Calculated properties

Q: What does rev-vdW-DF2 give for a 6-layer stack of WS2 in AbA BcB AbA CaC BcB CaC stacking (sites lettered from the bottom, anions in capitals) (remark: not checked against measurements; this method probably binds layers somewhat too strongly)?
A: The per-interface interlayer cohesive energy is 22.58 meV Å⁻².